Computed values

Compound	Space group	Case	Theory	Result
orthorhombic Sr₂CaPd₂	No. 71	-	r2SCAN	CIE L* 75; a* value 2; CIE b* 12; CIELAB chroma C* 12
rhombohedral Cs₂ZnNiF₆	No. 166	-	HSE06	largest absolute integrated magnetization in any Ni atomic sphere 1.77 Bohr magnetons
rhombohedral Sr₃TcN₃	No. 148	-	r2SCAN	ρλ product along the least favorable axis 201 ×10⁻¹⁶ Ω m²
Cu3TeS2	C2/m	-	r2SCAN	DOS(EF) 0.53 per eV per atom
Ce2OsN3	Immm	-	r2SCAN	atomic volume 14 Å3/atom
Li7In2	P-3m1	-	r2SCAN	volume-normalised absorption cross-section of a small spherical particle in water over 400–700 nm 40 μm²/μm³; volume-normalised absorption cross-section of a small spherical particle in water over 700–1350 nm 3.5 μm²/μm³
rhombohedral RhPd₂AgIn₄	No. 166	-	r2SCAN	mean Rh Bader volume 19.0 Å^3; mean Pd Bader volume 18.9 Å^3; mean Ag Bader volume 18.2 Å^3; mean In Bader volume 16.7 Å^3
tetragonal Ag₂CdO₄	No. 141	-	r2SCAN shifted to the HSE06 gap	ordinary index no at 589 nm (E ⊥ c) 3.08; real part of the refractive index for E ∥ c at 589 nm 2.19
tetragonal Hf₂ZrBi	No. 123	-	r2SCAN	wavelength of the reflectance dip 400 nm; dip reflectance 46 %
rhombohedral Sc₈Ge₃AsTe₄	No. 166	-	r2SCAN	DOS(EF) 0.20 per eV per atom
hexagonal Mg₁₄ZrAl	No. 187	-	r2SCAN	atomic volume 22 Å3/atom
monoclinic Na₂NpO₃	No. 12	-	r2SCAN+U	μ0M 0.41 T
orthorhombic Y₂SnGe₂	No. 65	Mössbauer hyperfine parameters of 119Sn	r2SCAN	isomeric shift of Sn referred to CaSnO₃ or SnO₂ 2.33 mm/s; Sn Mössbauer ΔEQ -1.36 mm/s; Vzz at the Sn nucleus 15.9 ×10²¹ V/m²; EFG asymmetry (Sn) 0.47
monoclinic K₂CdP₂O₆	No. 12	-	r2SCAN	atomic volume 14 Å3/atom
tetragonal PbVF₅	No. 87	-	r2SCAN+U	crystallographic density Dx 5.87 g/cm³
monoclinic CsBi₅S₈	No. 12	-	r2SCAN+rVV10	dE_g/dP 39.8 meV/GPa; computed derivative of the band gap with respect to ln V -1.30 eV; computed direct-gap volume deformation potential aV 1.55 eV; bulk modulus (K) 32.8 GPa
tetragonal MgFeGe	No. 129	-	r2SCAN	bulk modulus K 87 GPa
tetragonal tricopper silicide (Cu₃Si)	No. 139	-	r2SCAN	reflectivity for light of wavelength 450 nm 51 %; reflectivity for light of wavelength 550 nm 62 %; reflectivity for light of wavelength 633 nm 77 %; reflectivity for light of wavelength 650 nm 79 %
hexagonal Zr₆MnSi₂	No. 189	-	r2SCAN	bulk modulus K 111 GPa
orthorhombic YRhSn	No. 62	-	r2SCAN	NN Rh–Sn separation 2.67 Å; NN Y–Rh separation 3.06 Å
monoclinic C₁₈H₁₃BrO₂S	No. 4	-	r2SCAN+rVV10	Vzz at the S nucleus 15.9 ×10²¹ V/m²; EFG asymmetry (S) 0.49; modulus of the sulfur nuclear quadrupole coupling e²Qq/h 26.7 MHz; highest ν_NQR(S) 13.9 MHz; Vzz at the Br nucleus 76.3 ×10²¹ V/m²; EFG asymmetry (Br) 0.11
Pd2AgSe	Cmcm	-	r2SCAN	volume-normalised absorption cross-section of a small spherical particle in water over 400–700 nm 22 μm²/μm³; volume-normalised absorption cross-section of a small spherical particle in water over 700–1350 nm 6.1 μm²/μm³
hexagonal CsTlY₂Se₄	No. 187	-	r2SCAN+rVV10	atomic volume 30 Å3/atom
melilite-type Ba₂ZnGe₂OS₆	-	-	r2SCAN	C11 77.5 GPa; C12 35.2 GPa; C13 28.7 GPa; C33 73.2 GPa; C44 19.5 GPa; C66 23.3 GPa